molybdenum, substitutional tin atom by RPBE (remark: the same calculation in PBEsol missed its lab check) => principal value of the isotropic elastic dipole tensor, P (positive = expansive) 6.7 eV